First-principles data

## TiHfTaGe6 (space group P2, no. 3), pressure: 1.5 GPa
MACE-MPA-0 (machine-learned potential) results
lowest zone-centre optic mode frequency (negative when imaginary): 96.31 cm⁻¹

## Pd6GeSi2 (space group P-62m, no. 189)
DFT (PBEsol) results
a-axis lattice constant: 6.535 Å
c-axis lattice parameter: 3.454 Å
density ρ: 9.974 g cm⁻³
mean nearest-neighbour distance: 2.465 Å

## VTiSi (space group I4/mmm, no. 139)
r2SCAN meta-GGA results
average volume per atom: 14 Å³/atom

## MgZnZrTiN4 (space group P2/m)
DFT (PBEsol) results
Voigt–Reuss–Hill shear modulus: 113.2 GPa
Hill Young's modulus EH: 286.9 GPa
max. Γ phonon freq. (computed cell): 676.4 cm⁻¹
polycrystalline Poisson's ratio ν (Hill average): 0.267
polycrystalline longitudinal elastic wave velocity vl: 7.938 km/s
shear sound speed (polycrystalline): 4.475 km/s

## CaLa2SnC (space group P4/mmm, no. 123)
HSE06 hybrid DFT results
average volume per atom: 27 Å³/atom

## BaCaZnBi2 (space group Cmc2_1, no. 36)
r2SCAN meta-GGA results
average electron effective mass: 0.26 m_0

## NiPt (space group R-3m, no. 166), +2.25% biaxial strain in (10-10), no Poisson relaxation
PBEsol+DMFT results
maximum PM-phase persistent d-shell moment: 0.612 μ_B
maximum instantaneous local moment of a d shell: 1.064 μ_B
mass enhancement factor: 2.607

## ZrNiGe half-Heusler
SG4 results
reciprocal of the direction-averaged inverse hole effective mass: 0.597 m_0
Voigt–Reuss–Hill shear modulus: 86.84 GPa
Hill Young's modulus EH: 219.0 GPa
elastic stiffness constant C11: 270.7 GPa
elastic stiffness constant C12: 93.63 GPa

## SrY2F8 (space group C2/m, no. 12), uniaxial [001] strain of -1.5%, laterally clamped
HSE06 hybrid DFT results
theoretical bandgap energy: 9.4 eV

## rutile GeO2, uniaxial strain ε = +2% along [001]
PET-OMat-S (machine-learned potential) results
energy difference ΔE with respect to the unstrained lattice: 4.447 meV per atom
uniaxial tensile stress (negative in compression): 7.154 GPa

## In3Ga2AlAs6 (space group P-4m2, no. 115)
r2SCAN meta-GGA results
theoretical lowest direct bandgap: 0.577 eV

## In3GaAs3Sb (space group Pm, no. 6), uniaxial strain ε = -1.5% along [001]
DFT (PBEsol) results
remark: doubtful: differences from other cells or methods may come from unequal k-meshes, smearings or other settings
lowest zone-centre optic mode frequency (negative when imaginary): 30.79 cm⁻¹